Simulation summary

Mg5InAl9Te20 in I-4, No. 82 / HSE06 / calculated least direct gap: 2.35 eV / calculated band gap with spin-orbit coupling: 2.09 eV
ScZr2Pd2 in I4/mmm, No. 139 / a learned potential, on slabs that it relaxed and DFT didn't / mean surface energy of the equilibrium shape, from slabs that a learned potential relaxed and DFT didn't: 1.84 J/m² / share of the equilibrium shape on its main form of face, from slabs that a learned potential relaxed and DFT didn't: 53 % / flatness of the equilibrium shape, from slabs that a learned potential relaxed and DFT didn't: 1.06 / elongation of the equilibrium shape, from slabs that a learned potential relaxed and DFT didn't: 1 / sphericity of the equilibrium shape, from slabs that a learned potential relaxed and DFT didn't: 0.95
La2Pt5B2 in P4/mmm, No. 123 / r²SCAN / net magnetic moment: 0.0 μB/atom
Fe3Si(110) slab in Fm-3m, No. 225 / r²SCAN (remark: on (110), next to Fe) / barrier to splitting gaseous H2O in r2SCAN: 0.12 eV / barrier to splitting adsorbed H2O in r2SCAN: 0.60 eV / transition-state energy for splitting H2O in r2SCAN: 0.12 eV / energy of H2O's fragments side by side in r2SCAN: -1.06 eV